First-principles data

Crystal; System; Functional; Remark; Isotropic C-13 hyperfine coupling of the atom with the most spin (charge state -1) [MHz]
interstitial C near the interface of SiO2 on 4H-SiC(1-100); 5.7 Å into the amorphous SiO2 from interface 1, bonded to 1 O + 1 Si at charge +2, bonded to 1 O + 2 Si at charge -2; HSE; "one site in one model; this method missed its lab check"; 64.5